Simulation summary

Crystal  Space group  Functional  Result
Pb3BiTe2  I4/mmm  r2SCAN+rVV10  principal plasma energy ratio ħω_p,mid/ħω_p,max 1; α_sol (flat surface) 34 %; −ε1/ε2 at 350 nm 1.77; reflectivity at 350 nm 76 %; 350 nm reflectivity contrast between light polarizations 1 points
Ti7Cd3C4  R-3m  phonons alone in r2SCAN, at 300 K  electronic mean free path ℓ at room temperature calculated with r²SCAN 7.1 nm